Simulation summary

CsTiS2 [Ama2]; r2SCAN+rVV10; cell volume per atom: 35 Å3/atom
orthorhombic YNi₂Al₁₀ [Cmcm, no. 63]; r²SCAN; electronic density of states at the Fermi level N(EF): 0.45 per eV per atom